DFT results

formula  space group  case  theory  remark  lowest zone-centre optic mode frequency (negative when imaginary) [1/cm]
tetragonal Ru$_{2}$Si$_{4}$TiV  P4/mmm  in the TiVNi$_{2}$Si$_{4}$ lattice  HSE06  doubtful  -129.6